Calculated properties

A surface O atom (bonded to 2 Hf, and to Zr of the adsorbate; 0.2 Å above the adsorbate-free surface's top heavy atom) beside intact adsorbed ZrCl4 on HfO₂(001) (monoclinic, clean surface) (coverage 0.95 per nm²) was studied in r2SCAN on r2SCAN+rVV10 geometries (remark: the surface is metastable, as it has a lower form; partly dissociated, with a bond stretched by over 18%; a bond of the surface opens), where its net Bader charge of the oxygen atom in the ground state equals -1.28 e and its net Bader charge of the core-ionized oxygen atom, core-hole charge included equals -0.79 e.

An O atom (in C5H7O2; bonded to C, and to La of the surface) of reacted acetylacetone (enol) (split into C5H7O2 (on La) and H (on O)) on hydroxylated h-La₂O₃(0001) with 10.0 OH nm⁻² (coverage 0.83 per nm²) was studied in r2SCAN on r2SCAN+rVV10 geometries (remark: one of several forms of this termination; the surface is metastable, as it has a lower form; other products may be lower; a little less sure, as it converged slowly), where its net Bader charge of the core-ionized oxygen atom, core-hole charge included equals -0.74 e and its core-hole-induced increase in the adsorbate's Bader electron count (overestimates CT) equals 0.14.

A surface O atom (bonded to H and 2 Zr, and to Al of the adsorbate; 0.1 Å above the adsorbate-free surface's top heavy atom) beside the adsorbed product of the step O-H* + AlMe2Cl → O-AlMeCl* + CH4 on hydroxylated monoclinic ZrO2(001), with 7.5 bridging OH per nm² (coverage 0.93 per nm²) was studied in r2SCAN on r2SCAN+rVV10 geometries (remark: the product may have lower forms), where its net Bader charge of the oxygen atom in the ground state equals -1.38 e and its net Bader charge of the core-ionized oxygen atom, core-hole charge included equals -0.91 e.